r2SCAN gives La₃Au₂Ag₃ [P31m] a lattice constant a of 7.594 Å and a lattice constant c of 4.090 Å.
r²SCAN+D4 predicts that MgZn₂S₃ [I4̄m2] has a calculated smallest direct gap of 3.116 eV.
MACE-MPA-0+D3(BJ) (machine-learned potential) gives the (1 0 0) face of strontium selenite [Pnma] (18.7 Å film) a surface energy of 0.47 J/m².
r2SCAN predicts that GaAl₃As₂Sb₂ [Cm] has a bulk modulus of 63 GPa.
r²SCAN+D3(BJ) gives an atomically thin sheet of titanium dibromide [C2/m] (3 layers) a cleavage energy of 0.31 J/m².
MACE-MPA-0 (machine-learned potential) predicts that the (1 0 0) face of yttrium nickel borocarbide [I4/mmm] (7.0 Å film) has a surface energy of 1.95 J/m².
sX-LDA predicts that a neutral Mg-on-Cd antisite defect in MgCdTe₂ [Pmn2₁] (32-atom cell) has a calculated widest gap near the Fermi level of 1.964 eV and a calculated gap between filled and empty levels of 1.964 eV.
HSE06 predicts that Zn on the B site in c-boron arsenide (1 in 16) (remark: doubtful: it includes the strain energy of another functional's geometry) has a substitution energy of 1.99 eV.
HSE12s gives the (10-10) surface of ZrRhGa [P-62m] (6.2 Å film) a work function of 3.81 eV.
vdW-DF-cx gives an atomically thin sheet of NbMoSe₃Te [Pmn2₁] (1 layer) a density of states within about 0.2 eV of the Fermi level of 0.843 states/eV per atom.
r2SCAN gives Si substituting for In (site 2 of 2) in In2Ga4BP7 [Cm] (1 in 4) a substitution energy of 0.91 eV.
HISS gives the (0 0 1) face of BaNiSb [P2₁3] (13.6 Å film) a density of states within about 0.2 eV of the Fermi level of 0.405 states/eV per atom.